We ran PBEsol+SOC on the (0001) face of In2Pd4Ti3 (P-3m1, No. 164) (slab thickness = 8.5 Å) (remark: doubtful: it includes the strain energy of another functional's geometry) and found that its surface energy γ is 1.88 J/m2.
We ran r2SCAN on the point defect Ge_Ga in GaCsS3 (P2_1/c, No. 14) (1 of 8 replaced) and found that its substitutional energy is 2.23 eV.